Computed values

Compound  Space group  Case  Theory  Theoretical band gap [eV]
WNi4Ag3  I4/mmm  on the lattice of WPt4Ag3  PBEsol  0.0
Ir2NiCu2Al5  Cm  -3% biaxial strain in the (010) plane  HSE12s  0.0